DFT results

compound, symmetry, method, largest screened d-shell local moment in the paramagnetic phase [Bohr magnetons], largest equal-time local magnetic moment of any d shell [Bohr magnetons], quasiparticle mass renormalization
tetragonal TiGe, P4/mmm, PBEsol+DMFT, 0.124, 1.611, 1.169
orthorhombic TiPd3Au2, Cmmm, PBEsol+DMFT, 0.188, 1.602, 1.146